Computed values

Formula; Space group; System; Functional; Remark; Result
(101)-oriented V5Se4 surface; #87; 12.3 Å thick layer; r2SCAN meta-GGA; doubtful: the cells may differ in a second way, such as a distortion that only some of them made, so their differences needn't come from the stated change; "nearest-neighbor distance averaged over all atoms 2.463 angstrom; film thickness (nucleus to nucleus) 11.53 angstrom"
InGa3PSb3; P1; -; DFT (PBEsol); doubtful: it relaxed to a cell whose proportions differ from the given one's by over 8%; ΔE_f -0.11 eV per atom
(100)-oriented IrRuLa4 surface; #65; 14.1 Å thick layer; WC; -; vacuum work function 2.69 eV
PbHgNaSb; #216; Bi_Sb defect, substituted fraction x = 1/8; OFR2; -; ΔE_sub -0.01 eV